First-principles data

* C on O's site with added H near the interface of amorphous SiO2 on amorphous InGaZnO4, 1.2 Å into the amorphous SiO2 from interface 1: HISS (remark: one site in one model; includes a wider rearrangement of the stack; an unsure charge correction; the passivant doesn't stay bonded at the defect; not checked against measurements) binding energy of H relative to a free H atom (positive if bound), Fermi level at midgap of amorphous InGaZnO4 3.70 eV